compound & symmetry & method & result \\
\hline
In$_{24}$Sn$_5$ & No. 87 & r²SCAN & volumetric mass density 7.14 g/cm³; cohesion energy 2.50 eV atom⁻¹; DOS at the Fermi level 0.46 per eV per atom \\
Li3RhH4 & Cmcm & r²SCAN & volumetric mass density 2.90 g/cm³; energy above the lowest-energy combination of other phases -15 meV/atom; cohesion energy 2.91 eV atom⁻¹ \\